We ran DFT-PBEsol on the (11-20) ordered Mg0.5Zn0.5Se surface in R3m, no. 160 (film thickness 12.2 Å) and found that its E_surf is 0.4 J m⁻².
When the (110) ordered Si1.5Ge0.5C surface in C222_1, no. 20 (film thickness 9.1 Å) is calculated with DFT-PBE, the E_surf is 1.2 J m⁻².
When the (110) CrTiHfN3 surface in I4mm, no. 107 (film thickness 8.6 Å) is calculated with DFT-PBEsol, the E_surf is 1.3 J m⁻².
We ran MACE-MPA-0 (machine-learned potential) on the (101) Zr2Ga surface in I4/mcm, no. 140 (film thickness 6.3 Å) and found that its E_surf is 1.6 J m⁻².
We ran MACE-MPA-0 (machine-learned potential) on the (0001) surface of W4Re in R-3m (13.6 Å film) and found that its E_surf is 3.7 J m⁻².
We ran DFT-PBE on the (001) surface of NiSi in Pmmn (4.7 Å film) (remark: doubtful: it includes the strain energy of another functional's geometry) and found that its E_surf is 1.7 J m⁻².
We ran LAK on the (001) titanium dioxide surface in Pnma, no. 62 (film thickness 18.0 Å) (remark: doubtful: it includes the strain energy of another functional's geometry) and found that its E_surf is 0.9 J m⁻². As measured, TiO2 (rutile, P42/mnm) has a mean surface energy of 2.2 J/m² (calorimetry).
We ran PET-OMat-S (machine-learned potential) on the (11-20) ZrWC2 surface in P-6m2, no. 187 (film thickness 6.2 Å) and found that its E_surf is 3.0 J m⁻².